DFT results

Crystal, Space group, System, Functional, Remark, Result
polar o-ZrO₂ co-doped with cation-site Nb (3.12%) and anion-site N (1.56%), -, "no applied stress, random alloy modelled by one Zr₃₁NbO₆₃N SQS, single-domain, axis convention: 1 the longest axis, 3 parallel to P on the fluorite-referenced branch", r2SCAN+rVV10, -, clamped-ion piezoelectric constant e33 0.66 C/m²; internal-strain part of the piezoelectric constant e33 -2.31 C/m²; clamped-ion elastic constant C33 426 GPa
pentatungsten trisilicide, "I4/mcm, No. 140", interstitial Si (Siᵢ), LAK + defect scattering theory, not checked against measurements; spin-orbit coupling would change it; another form has nearly the same energy, residual resistivity in the dilute limit (averaged over directions) 93.4 μΩ cm per at.%
oxidative addition Ni(CO)₃(g) + H₂O(g) → NiH(OH)(CO)₃(g), -, -, CCSD(T)//ωB97X-D3(BJ), the same calculation in ωB97M-V missed its lab check on transition metals' reaction enthalpies; a large T1 diagnostic, reaction enthalpy at 298 K 117.6 kJ/mol
TiBr₄ adsorbed on the clean m-ZrO₂(-111) surface, -, "undissociated, 0.75 molecules/nm²", r2SCAN+rVV10, -, net Bader charge on the adsorbate -0.26 e; vacuum level shift on adsorption 0.48 eV
H/Si(111) at a coverage of one H on every top-layer Si atom, -, "etch step (*Si)Si(OH)3 + H2O(g) → *SiH + Si(OH)4(g) (H2O breaking the last Si-Si back bond; once the site has reacted with 2 H2O), 1.15 nm² surface cell", r2SCAN+rVV10, not checked against measurements; may include the relief of strain in an etched pit, "reaction energy (from the separated reactants to the separated products) -1.39 eV; reaction energy (from the separated reactants to the adsorbed products, before desorption) -1.84 eV; desorption energy of the gaseous product 0.45 eV"
amorphous SiO2 with 4.1 OH per nm², -, "reaction [C2H3O2]* + HfCl4 → Cl* + [C2H3O2]HfCl3 at a full inhibitor layer of acetic acid (bound by AcOH + OH* → C2H3O2* + H2O; 3.4 per nm²), 1.45 nm² cell, gas at 10 Pa", transition-state theory on rev-vdW-DF2//r2SCAN+rVV10, not checked against measurements; an unconfirmed saddle; one patch of a glass that a learned potential made; the slab has a lower form; with estimated vibrations, log10 of the rate constant of the reaction from the adsorbed state in s⁻¹ (250 °C) 1.3
gas-phase reaction Si(OMe)3(hfac) → Si(OMe)3 + hfac, -, hfac: hexafluoroacetylacetonato, a collision-limit estimate on r2SCAN-D4//PBE0-D3(BJ), not checked against measurements, log10 of an upper bound on the high-pressure rate constant in s⁻¹ (200 °C) -26.9; log10 of an upper bound on the high-pressure rate constant in s⁻¹ (300 °C) -18.5; log10 of an upper bound on the high-pressure rate constant in s⁻¹ (400 °C) -12.6
the reaction CCHCH2CHCCH2CH2CHO* + O* → CCHCH2CCCH2CH2CHO* + OH* on Ru(0001), -, -, rev-vdW-DF2, -, C-H distance in the transition state (breaking bond) 1.40 Å; H-O distance in the transition state (forming bond) 1.32 Å; magnitude of the transition state's imaginary frequency (rigid slab) 1376 cm-1; net Bader charge on the adsorbate in the transition state -2.04 e; zero-point correction to the forward barrier -0.07 eV